Computed values

transition-state theory on rev-vdW-DF2//r2SCAN+rVV10 (no better than guessing on published processes) gives the initial uptake of (2,4-dimethylpentadienyl)(ethylcyclopentadienyl)ruthenium after the inhibitor trimethoxy(propyl)silane (100 Pa; a layer with a one-molecule gap in each cell wherever it stays) on pristine TiN(100) compared to amorphous Si3N4 bearing NH2 (4.3 nm⁻²) and NH (4.3 nm⁻²) (at 10 Pa precursor) (remark: this method missed its lab check on sticking probabilities; first steps on ideal surfaces, not a film's selectivity; one patch of a glass that a learned potential made; the limits are for a further step that takes 1 s or no time; the slab has a lower form; this approach missed its lab check on selectivity) a lower bound on log₁₀(r_TiN(100)/r_Si3N4) at 150 °C of 0.1, a lower bound on log₁₀(r_TiN(100)/r_Si3N4) at 250 °C of 3.3, a lower bound on log₁₀(r_TiN(100)/r_Si3N4) at 350 °C of 1.1, an upper estimate of the log10 relative uptake rate, TiN (100) versus Si3N4, at 150 °C of 10.7, an upper estimate of the log10 relative uptake rate, TiN (100) versus Si3N4, at 250 °C of 7.4 and an upper estimate of the log10 relative uptake rate, TiN (100) versus Si3N4, at 350 °C of 5.2.